Computed values

Formula & Space group & System & Method & Result \\
\hline
L12 TiZn$_{3}$ & Pm$\bar{3}$m & - & SevenNet-l3i5 (machine-learned potential) & bulk modulus 101 GPa \\
Cd$_{2}$SeTe & R$\bar{3}$m & +1.2% [0001] uniaxial strain & WC & density of states within about 0.2 eV of the Fermi level 0.311 states/eV per atom; mean Fermi velocity 4.905 10⁵ m/s \\
HfSiZr2O8 & I-42m & - & HSE03 & computed smallest direct gap 5.964 eV \\
zinc-blende GaAs & - & under biaxial strain of -2% in the (001) plane & SevenNet-0 (machine-learned potential) & lowest optical phonon at the zone centre (negative if imaginary) 220.2 cm⁻¹ \\